Formula	Symmetry	Method	Result	experimental value
MgMo2O7	C2, No. 5	HSE06	E_form -2.11 eV per atom	-
RbMgH3	Pm-3m, No. 221	HSE06	calculated smallest direct gap 5.46 eV	-
Li4AuCl5	P-1, No. 2	r2SCANh	E_form -1.71 eV per atom	-
KAs2Te	Pnma, No. 62	r2SCAN+rVV10	V/N 32.8 Å3/atom	-
AcAlF6	R-3	r2SCAN+rVV10	E_form -4.28 eV per atom	-
LiAg2SbS3	Cc, No. 9	r2SCAN+rVV10	V/N 22.0 Å3/atom	-
Mg2Ir5Pt5Zn8	P4/mmm	r2SCAN	bulk modulus B_0 196 GPa	-
SrC2	Pa-3, No. 205	PBE	ρ_calc 3.13 g/cm^3; E_coh per atom 5.73 eV per atom	SrC2 (I4/mmm): density 3.26 g/cm³ (X-ray density)